DFT results

bare Ru(0001), reaction HfCp(NMe2)3 → Hf(C5H5)(NMe2)2* + NMe2* (HfCp(NMe2)3 = (cyclopentadienyl)tris(dimethylamido)hafnium) at a full inhibitor layer of octylphosphonic acid (bound by OctPO3H2 → PC8H18O3* + ½ H2; 5.7 per nm²), less one molecule per cell,, 1.57 nm² cell; optB88-vdW//r2SCAN+rVV10 (remark: not checked against measurements; a surface atom is drawn up, over an unknown barrier; from a constrained structure, not a true saddle; the reference layer relaxed to a lower form); transition-state energy (relative to the separated reactants) 6.90 eV; activation barrier (from the adsorbed state) 7.91 eV; shift of the transition-state energy by the inhibitor (inhibited less uninhibited surface, each at its best site) 8.61 eV
pristine TiN(100), reaction [C6H5O3P]H* + MoCl5 → [C6H5O3P]MoCl4* + HCl at a full inhibitor layer of phenylphosphonic acid (bound by PhPO3H2 → PC6H6O3* + ½ H2; 4.5 per nm²), 1.78 nm² periodic slab model; r2SCAN+rVV10 (remark: not checked against measurements; from a constrained structure, not a true saddle); transition-state energy (relative to the separated reactants) 1.46 eV
amorphous HfO₂ film surface with an areal OH density of 6.7/nm², reaction [C5H7O2]* + Hf(MeCp)2Me2 → Me* + [C5H7O2]Hf(MeCp)2Me* (Hf(MeCp)2Me2 = dimethylbis(methylcyclopentadienyl)hafnium) at a full inhibitor layer of acetylacetone (enol) (bound by Hacac + OH* → C5H7O2* + H2O; 3.3 per nm²), 1.19 nm² periodic slab model; ωB97M-V//r2SCAN+rVV10 (remark: not checked against measurements; from a constrained structure, not a true saddle; one patch of a glass that a learned potential made); transition-state energy (relative to the separated reactants) 2.00 eV; activation barrier (from the adsorbed state) 2.83 eV
Cu (111), bare, reaction Ru(chd)(CO)3 → Ru(CO)3* + chd* (Ru(chd)(CO)3 = tricarbonyl(1,3-cyclohexadiene)ruthenium) at a full inhibitor layer of acetylacetone (enol) (bound by Hacac → C5H7O2* + ½ H2; 2.7 per nm²), 1.48 nm² periodic slab model; optB88-vdW//r2SCAN+rVV10 (remark: not checked against measurements; from a constrained structure, not a true saddle; the inhibitors move aside, over an unknown barrier); transition-state energy (relative to the separated reactants) 0.38 eV; activation barrier (from the adsorbed state) 0.87 eV; shift of the transition-state energy by the inhibitor (inhibited less uninhibited surface, each at its best site) 1.00 eV